Computed values

We ran r2SCAN+rVV10 on P4/mmm Ba2Nb5O9(001) on Cmcm YGe3(001) and found that its separation work is 1.23 J/m², its shortest nearest-neighbor distance across the interface is 2.43 Å and its contact potential difference is -1.20 eV.
When I4/mcm W2B (101)/Fm-3m Cu (111), coincidence cell 2 is calculated with r2SCAN+rVV10, the separation work is 3.94 J/m², the shortest nearest-neighbor distance across the interface is 2.26 Å and the contact potential difference is -0.547 eV.
When Fm-3m Pt (110)/Cmcm Ca3VN3 (001), coincidence cell 3 is calculated with r2SCAN+rVV10 (remark: this method failed a lab check: work of separation), the separation work is 2.88 J/m².
When Pm-3m ScRh3 (100)/P63/mmc CuScO2 (11-20) is calculated with r2SCAN+rVV10 (remark: this method failed a lab check: work of separation), the separation work is 2.04 J/m².
When Fm-3m Ar (100)/P4/mbm RbAlF4 (001) is calculated with r2SCAN+rVV10, the separation work is 0.0632 J/m², the shortest nearest-neighbor distance across the interface is 3.88 Å and the interface dipole Δ is -0.0160 eV.
We ran r2SCAN+rVV10 on Pmmn RuB2 (100)/P6422 TaSi2 (0001) and found that its separation work is 3.93 J/m², its shortest nearest-neighbor distance across the interface is 2.13 Å and its contact potential difference is 0.841 eV.
We ran r2SCAN+rVV10 on P42/mnm ZnF2 (101)/I4/mmm Bi2O2Te (112) and found that its separation work is 0.398 J/m², its shortest nearest-neighbor distance across the interface is 2.58 Å and its interface dipole Δ is 0.774 eV.
When Pnma LaLuO3 (100)/I4/mmm Sr2TiO4 (001) is calculated with r2SCAN+rVV10, the separation work is 0.942 J/m², the shortest nearest-neighbor distance across the interface is 2.21 Å and the interface dipole Δ is 1.48 eV.
We ran r2SCAN+rVV10 on Fm-3m Pt (110)/P6322 Ni3N (0001) and found that its separation work is 4.11 J/m², its shortest nearest-neighbor distance across the interface is 2.35 Å and its contact potential difference is 0.119 eV.
When Fm-3m PaAs (100)/C2/m AlNbO4 (001) is calculated with r2SCAN+rVV10 (remark: this method failed a lab check: work of separation), the separation work is 1.06 J/m².
When Pmc21 AlGaN2 (010) [wurtzite (10-10)]/I41/amd GdVO4 (110) is calculated with r2SCAN+rVV10, the separation work is 1.27 J/m², the shortest nearest-neighbor distance across the interface is 1.90 Å and the interface dipole Δ is 0.433 eV.
When Fm-3m Cu (100)/P63/mmc Sc2O2S (0001) is calculated with r2SCAN+rVV10 (remark: this method failed a lab check: work of separation), the separation work is 0.891 J/m².